Computed values

PBE0-D3(BJ)//ωB97X-D3(BJ) run on product complex of the gas-phase silylation Cu(dmap)2 + Si2H6 → Cu(SiH3)(dmap) + SiH3OCH(CH2N(CH3)2)(CH3), doublet; dmap: 1-dimethylamino-2-propoxide (remark: not checked against measurements) finished: enthalpy at 298 K relative to the separated reactants = -59.1 kJ/mol